## ordered Hf0.5Zr0.5S2 [I41/a]
SevenNet-0+D3(BJ) (machine-learned potential) results
heat of formation: -1.55 eV per atom

## ordered Al0.5Sc0.5N [P3m1]
vdW-DF2 results
directionally averaged hole effective mass (harmonic mean): 0.480 m_0

## ordered Hf0.25Zr0.75O2 [P-4m2]
DFT (LDA) results
calculated band-gap energy: 4.04 eV

## GeBiGaS4 [I-4m2]
DFT (LDA) results
heat of formation: -0.34 eV per atom

## LiInW2O8 (lithium indium double tungstate) [C2/c], shear strain of +1.5% between the [100] and [010] directions
DFT-PBEsol results
E_strained − E_unstrained: 0.302 meV per atom
shearing stress (τ): 0.556 GPa

## NbW6MoPt4 [Pm], +1% biaxial strain in the (010) plane
DFT-PBEsol results
maximum distance from Pt to its first-shell neighbors: 3.068 Å
(010) out-of-plane strain: -0.777 %

## Tl2BC2 [I4/mmm]
DFT-PBEsol results
incompressibility: 82 GPa

## Mn3FePt12 [P4/mmm]
PET-OMat-S (machine-learned potential) results
lowest zone-center optical phonon frequency (negative if imaginary): 45.26 cm⁻¹